{"formula": "F diffusion into the Al-terminated RuAl(100) surface", "case": "F_ads → F_sub for the weakest-bound of 7 adatoms per cell (9.8 atoms nm⁻²), minimum-energy sites, subsurface site taken within the first 2.15 Å, coadsorbates staying on the surface", "xc": "BEEF-vdW + harmonic transition-state theory on rescaled rev-vdW-DF2 geometries and vibrations", "remark": "not checked against measurements; rough, as the saddle is mainly a motion of other atoms; the saddle leads to a state with another adatom moved", "log10 k (k in s⁻¹) at 200 °C": -14.0, "log10 k (k in s⁻¹) at 300 °C": -9.4, "log10 k (k in s⁻¹) at 400 °C": -6.1}
{"formula": "H migration toward the surface in a ferromagnetic Ni(111) slab", "case": "14.7 atoms of H per nm² adsorbed (7 per cell), weakest-bound atom's move from its most favourable site 2.15–4.3 Å below the surface to its most favourable site at most 2.15 Å below, the others remaining on the surface, no tunnelling contribution", "xc": "RPBE + harmonic transition-state theory on rescaled rev-vdW-DF2 geometries and vibrations", "remark": "not checked against measurements", "log10 k (k in s⁻¹) at 200 °C": 7.9, "log10 k (k in s⁻¹) at 300 °C": 8.8, "log10 k (k in s⁻¹) at 400 °C": 9.4}
{"formula": "SnO2 in the amorphous state", "case": "reaction Sn-O + NH3 → Sn-NH2 + H-O of one molecule with one Sn-O bond, one bond chosen for a low-lying TS, d(Sn–O) = 2.01 Å, ∠Sn–O–Sn = 132° and 138° from this bond, 6 O on the attacked Sn, 3 Sn on the leaving O", "xc": "transition-state theory on r²SCAN+rVV10", "remark": "not checked against measurements; a learned potential made the glass; other bonds change too; the search is unsure in glasses with a metal; includes the molecule's move from another atom, where it may react more easily; the attacked bond doesn't fully break; no tunnelling or back reaction", "base-10 logarithm of the unimolecular rate constant in s⁻¹ for reaction of the pre-reactive complex at 400 °C": 10.0, "base-10 logarithm of the unimolecular rate constant in s⁻¹ for reaction of the pre-reactive complex at 900 °C": 11.2}
{"formula": "inward diffusion of N at the Mo/Si-terminated tetragonal MoSi2(110) surface", "case": "the most weakly bound atom of an adsorbed layer of 9.3 N atoms/nm² (5 per cell), with the others left on the surface, from its most stable site on the surface to that up to 2.15 Å deep", "xc": "BEEF-vdW + harmonic transition-state theory on rescaled rev-vdW-DF2 geometries and vibrations", "remark": "not checked against measurements; the layer reconstructs the surface, and other reconstructions may be lower; metastable, as a structure with another adatom moved lies lower; a whole plane shifted sideways, so it may depend on the slab's size", "log10 k (k in s⁻¹) at 200 °C": 1.2, "log10 k (k in s⁻¹) at 300 °C": 3.2, "log10 k (k in s⁻¹) at 400 °C": 4.7}
{"formula": "inward O diffusion at the FM Co(0001) surface", "case": "adsorbed oxygen at 4.2 atoms per nm² (2 per cell), only the most loosely bound atom below the surface, moving from its most favorable site at most 2.15 Å deep to the most favorable one between 2.15 and 4.3 Å deep", "xc": "rev-vdW-DF2 + harmonic transition-state theory", "remark": "not checked against measurements; a lower route may have been missed", "log10 k (k in s⁻¹) at 200 °C": -3.5, "log10 k (k in s⁻¹) at 300 °C": -0.7, "log10 k (k in s⁻¹) at 400 °C": 1.3}
{"formula": "amorphous organosilicate dielectric (SiCOH) containing one -CH3 group per silicon atom (simulated as Si22C22O33H66)", "case": "reaction Si-CH3 + HBr → Si-Br + CH4 of one molecule with one Si-CH3 bond, one bond chosen as typical, d = 1.84 Å, attacked Si: O 1.63/1.63/1.63 Å, C 1.84 Å, leaving C: 3 H + 1 Si, at 111/111/111° to the bond", "xc": "transition-state theory on r²SCAN+rVV10", "remark": "not checked against measurements; the glass is a bond-switching model; may be several orders of magnitude too high; no tunnelling or back reaction", "base-10 logarithm of the unimolecular rate constant in s⁻¹ for reaction of the pre-reactive complex at 25 °C": -16.8, "common logarithm of the rate per bond in s⁻¹ at sorption equilibrium with 1 bar of gas at 25 °C": -22.7}
{"formula": "outward diffusion of F at the Cu(100) surface", "case": "1.7 F atoms/nm², from its most stable site 2.15 to 4.3 Å deep to that on the surface", "xc": "r²SCAN+rVV10 + harmonic transition-state theory on rescaled rev-vdW-DF2 geometries and vibrations", "remark": "not checked against measurements; a lower route may have been missed; the saddle leads to a state with a displaced host atom", "log10 k (k in s⁻¹) at 200 °C": 12.6, "log10 k (k in s⁻¹) at 300 °C": 12.7, "log10 k (k in s⁻¹) at 400 °C": 12.8}
{"formula": "Hf2Si2O5N2 in the amorphous state", "case": "reaction Si-O + HCl → Si-Cl + H-O of one molecule with one Si-O bond, at one 1.6 Å bond picked for a low transition state and for a low product, with the attacked Si bonded to 3 O and 1 N, and the leaving O to 1 Si and 1 Hf at an angle of 137° to the bond", "xc": "transition-state theory on r²SCAN+rVV10", "remark": "not checked against measurements; a learned potential made the glass; the search is unsure in glasses with a metal; includes the molecule's move from another atom, where it may react more easily; the attacked bond doesn't fully break; a higher saddle may lie on the way; no tunnelling or back reaction", "base-10 logarithm of the unimolecular rate constant in s⁻¹ for reaction of the pre-reactive complex at 400 °C": 9.5, "base-10 logarithm of the unimolecular rate constant in s⁻¹ for reaction of the pre-reactive complex at 900 °C": 10.6}